Compound	System	Method	Remark	Result
amorphous SiO2 with a surface F density of 4.1 nm⁻²	reaction F* + HfCl4 → Cl* + HfFCl3, surface cell area 1.45 nm², p = 10 Pa	transition-state theory on ωB97M-V//r²SCAN+rVV10	r2SCAN+rVV10 missed its lab check on sticking probabilities; an unconfirmed saddle; one patch of a glass that a learned potential made; the slab has a lower form; with estimated vibrations	Arrhenius activation energy of the reaction from the adsorbed state (250 °C) 0.97 eV; log10 of the rate constant of the reaction from the adsorbed state in s⁻¹ (250 °C) 2.9; log10 of the reverse rate constant in s⁻¹ (250 °C) 8.2; log10 of the reaction probability per collision (250 °C) -8.2
bare W(110)	reaction Hf(NMe2)4 → C8H23HfN4* + H* (by C-H scission; Hf(NMe2)4 = tetrakis(dimethylamido)hafnium) at a full inhibitor layer of 1,2-ethanedithiol (bound by ethanedithiol → C2H4* + 2 S* + H2; 2.0 per nm²), 1.48 nm² cell, gas at 10 Pa	transition-state theory on optB88-vdW//r²SCAN+rVV10	not checked against measurements; the inhibitors move aside, over an unknown barrier; with estimated vibrations	Arrhenius activation energy of the reaction from the adsorbed state (250 °C) 0.36 eV; log10 of the rate constant of the reaction from the adsorbed state in s⁻¹ (250 °C) 9.6; log10 of the reverse rate constant in s⁻¹ (250 °C) 8.1; log10 of the reaction probability per collision (250 °C) -2.6
amorphous Si3N4 with surface densities of 4.3 NH2 and 4.3 NH per nm²	reaction NH2* + triazole → C2H2N3* + NH3 (triazole = 1,2,4-triazole), surface cell area 1.16 nm², p = 10 Pa	transition-state theory on HSE06-D3(BJ)//r²SCAN+rVV10	r2SCAN+rVV10 missed its lab check on sticking probabilities; a lower path may exist; its edge-sharing tetrahedra may be unusually reactive; one patch of a glass that a learned potential made; the slab has a lower form	Arrhenius activation energy of the reaction from the adsorbed state (250 °C) 1.45 eV; log10 of the rate constant of the reaction from the adsorbed state in s⁻¹ (250 °C) -1.6; log10 of the reverse rate constant in s⁻¹ (250 °C) 0.1; log10 of the reaction probability per collision (250 °C) -8.9
amorphous Al2O3 with 7.2 OH/nm²	reaction O-H* + AlMe2(OiPr) → O-AlMe2* + iPrOH (AlMe2(OiPr) = isopropoxodimethylaluminium) at a full inhibitor layer of acetic acid (bound by AcOH + OH* → C2H3O2* + H2O; 5.4 per nm²), surface cell area 1.11 nm², p = 10 Pa	transition-state theory on HSE06-D3(BJ)//r²SCAN+rVV10	not checked against measurements; one patch of a glass that a learned potential made; the reference layer relaxed to a lower form; the slab has a lower form; with estimated vibrations	Arrhenius activation energy of the reaction from the adsorbed state (250 °C) 2.46 eV; log10 of the rate constant of the reaction from the adsorbed state in s⁻¹ (250 °C) -10.6; log10 of the reverse rate constant in s⁻¹ (250 °C) 7.0; log10 of the reaction probability per collision (250 °C) -20.2
clean TiN(100)	reaction MoO2Cl2 → MoO2Cl* + Cl* at a full inhibitor layer of hexamethyldisilazane (bound by SiMe3(NHSiMe3) → Si2C6H18N* + ½ H2; 1.7 per nm²), less one molecule per cell,, surface cell area 1.78 nm², p = 10 Pa	transition-state theory on r²SCAN+rVV10	not checked against measurements; its electronic state is in doubt; with estimated vibrations	Arrhenius activation energy of the reaction from the adsorbed state (400 °C) 0.85 eV; log10 of the prefactor of the reaction from the adsorbed state in s⁻¹ (400 °C) 13.2; log10 of the rate constant of the reaction from the adsorbed state in s⁻¹ (400 °C) 6.8; log10 of the reverse rate constant in s⁻¹ (400 °C) 9.6; log10 of the forward rate per site in s⁻¹, ignoring the reverse reaction (400 °C) 4.2
clean (0001) facet of Ru	reaction RuCp2 → C10H9Ru* + H* (by C-H scission; RuCp2 = bis(cyclopentadienyl)ruthenium) at a full inhibitor layer of butylphosphonic acid (bound by BuPO3H2 → PC4H10O3* + ½ H2; 5.7 per nm²), less one molecule per cell,, surface cell area 1.57 nm², p = 10 Pa	transition-state theory on rev-vdW-DF2//r²SCAN+rVV10	not checked against measurements; an unconfirmed saddle; the reference layer relaxed to a lower form; the top may be a constrained point on the way into the layer; with estimated vibrations	Arrhenius activation energy of the reaction from the adsorbed state (250 °C) 1.86 eV; log10 of the rate constant of the reaction from the adsorbed state in s⁻¹ (250 °C) -5.8; log10 of the reverse rate constant in s⁻¹ (250 °C) 10.5; log10 of the reaction probability per collision (250 °C) -19.0
amorphous HfO2 with 6.7 OH/nm²	reaction EtI → I* + C2H5* (EtI = iodoethane), surface cell area 1.19 nm², p = 10 Pa	transition-state theory on r²SCAN+rVV10	this method missed its lab check on sticking probabilities; one patch of a glass that a learned potential made; with estimated vibrations	Arrhenius activation energy of the reaction from the adsorbed state (250 °C) 1.06 eV; log10 of the prefactor of the reaction from the adsorbed state in s⁻¹ (250 °C) 12.8; log10 of the rate constant of the reaction from the adsorbed state in s⁻¹ (250 °C) 2.6; log10 of the reverse rate constant in s⁻¹ (250 °C) -2.8; log10 of the forward rate per site in s⁻¹, ignoring the reverse reaction (250 °C) -2.4